According to HISS, missing O atom near the interface of amorphous Al2O3 with amorphous InGaZn4O7 (distance to interface 2 = 2.6 Å, in a-InGaZn4O7, In coordination number 3) (remark: one site in one model; not converged with the cell's size; a lower structure may be missing; the same calculation in HSE06 missed its lab check) has an effective correlation energy U for defect charge q = +1 of -0.14 eV. At the r²SCAN level, O interstitial in amorphous In-Ga-Zn-O (In:Ga:Zn = 2:3:1) (at a site where it rests at charge 0 as a peroxide ion, with O bonded to Ga at 1.95 Å, In at 2.11 Å, and O bonded to Ga at 2.09 Å, In at 2.17 Å, In at 2.27 Å) (remark: a learned potential made the glass; not checked against measurements, and a related check on crystals missed; a single hole may be bound too weakly; one site in one model; a lower form of another sort isn't counted) shows a U_eff of -0.73 eV. At the HISS level, a Si dangling bond back-bonded to three O atoms near the SiO2/Si(111) interface (in the amorphous SiO2, 4.8 Å away from interface 2) (remark: one site in one model; the same calculation in HSE06 missed its lab check) shows an effective correlation energy U for defect charge q = 0 of 2.20 eV. According to HISS, one N atom replacing one O atom in amorphous Ga-Zn oxide (Ga:Zn atomic ratio 1:1) (O site with Ga–O = 1.79 Å and Zn–O = 1.90, 1.95 Å before defect formation) (remark: a learned potential made the glass; not checked against measurements, and a related check on crystals missed; a single hole may be bound too weakly; one site in one model; includes a lasting rearrangement of the glass) has a U_eff of 0.63 eV. At the HISS level, an O vacancy near the interface of orthorhombic Hf0.5Zr0.5O2(100) on amorphous SiO2 (5.9 Å from interface 1 on the o-Hf0.5Zr0.5O2 side, site with 1 Hf and 2 Zr neighbours) (remark: one site in one model; the same calculation in HSE06 missed its lab check) shows an effective correlation energy U for defect charge q = +1 of 0.49 eV, an effective correlation energy U for defect charge q = 0 of 1.06 eV and an effective correlation energy U for defect charge q = -1 of 0.16 eV. According to r²SCAN, self-trapped holes (a peroxide at charge +2) in amorphous In-Ga-Zn oxide (In:Ga:Zn = 10:1:1) (on atoms within a few Å of an O site at the top of the valence band, originally bonded to Ga at 1.90 Å, Zn at 2.07 Å, In at 2.20 Å, In at 2.27 Å) (remark: a learned potential made the glass; not checked against measurements, and a related check on crystals missed; a single hole may be bound too weakly; one site in one model) has a U_eff of -0.10 eV. According to TASK, interstitial H near the interface of amorphous HfO2 on amorphous Al2O3 (1.9 Å into the amorphous Al2O3 from interface 2, bonded to 1 O at charge +1, bonded to 2 Hf at charge -1) (remark: one site in one model; the H stays a proton, with its electrons on the stack's own atoms; its depth differs with its charge; the same calculation in HSE06 missed its lab check) has an effective correlation energy U for defect charge q = 0 of -2.10 eV. At the TASK level, a Si₂Ge≡Ge• centre near the SiO2/relaxed Si0.75Ge0.25(001) interface (z = 1.4 Å into Si0.75Ge0.25, with z = 0 at interface 1) (remark: one site in one model; the same calculation in HSE06 failed its lab check on Si and SiC) shows an effective correlation energy U for defect charge q = 0 of 0.80 eV. According to HISS, oxygen interstitial (O_i) in low-density amorphous InGaZnO4, density 5.53 g/cc (at a site where it rests at charge 0 as a peroxide ion, with O bonded to Zn at 1.98 Å, In at 2.17 Å, and O bonded to Ga at 1.99 Å, Zn at 2.05 Å, In at 2.57 Å) (remark: a learned potential made the glass; not checked against measurements, and a related check on crystals missed; a single hole may be bound too weakly; one site in one model) has a U_eff of -1.48 eV. At the TASK level, Hf-site Ti near the a-HfO2/a-SiO2 interface (distance to interface 2 = 0.4 Å, in a-HfO2, O coordination number 7) (remark: one site in one model; includes a wider rearrangement of the stack; not converged with the cell's size; the same calculation in HSE06 missed its lab check) shows an effective correlation energy U for defect charge q = -2 of -0.08 eV and an effective correlation energy U for defect charge q = -3 of 0.51 eV. According to HISS, N on O's site in amorphous In-Ga-Zn oxide (In:Ga:Zn = 3:1:2) (at an O site originally bonded to Ga at 1.88 Å, Zn at 1.98 Å, In at 2.11 Å, In at 2.27 Å) (remark: a learned potential made the glass; not checked against measurements, and a related check on crystals missed; a single hole may be bound too weakly; one site in one model; may include the glass's own relaxation; a lower form of another sort isn't counted) has a U_eff of -0.96 eV. At the HISS level, a Si₂Ge≡Ge• centre near the SiO2/relaxed Si0.25Ge0.75(001) interface (z = 1.4 Å into Si0.25Ge0.75, with z = 0 at interface 1) (remark: one site in one model; the same calculation in HSE06 failed its lab check on Si and SiC) shows an effective correlation energy U for defect charge q = 0 of 0.73 eV. According to HISS, N on O's site in amorphous In-Zn oxide (In:Zn = 2:1) (at an O site originally bonded to In at 2.07 Å, In at 2.15 Å, In at 2.23 Å, In at 2.52 Å) (remark: a learned potential made the glass; not checked against measurements, and a related check on crystals missed; a single hole may be bound too weakly; one site in one model) has a U_eff of -0.27 eV. At the HSE06 level, an O vacancy near an interface of the HfO2/SiO2/Si(001) stack (0.1 Å into the amorphous HfO2 from interface 2, the first interface of SiO2 with HfO2, at a site bonded to 2 Hf + 1 Si) (remark: one site in one model; a nearby site is lower; a lower state of another sort isn't counted; the defect moves or rebonds away from this site; not converged with the cell's size; this method missed its lab check) shows an effective correlation energy U for defect charge q = 0 of 1.67 eV. At the r²SCAN level, an O vacancy near the interface of orthorhombic Hf0.5Zr0.5O2(100) on amorphous Al2O3 (distance to interface 1 = 0.0 Å, in a-Al2O3, nearest neighbors 2 × Al, 1 × Hf, 1 × Zr) (remark: one site in one model; a lower structure may be missing; the same calculation in HSE06 missed its lab check) shows an effective correlation energy U for defect charge q = +1 of 0.33 eV. According to HISS, one N atom replacing one O atom in amorphous In-Zn oxide (In:Zn atomic ratio 1:1) (averaged over sites) (remark: a learned potential made the glass; not checked against measurements, and a related check on crystals missed; a single hole may be bound too weakly) has a U_eff of 0.25 eV.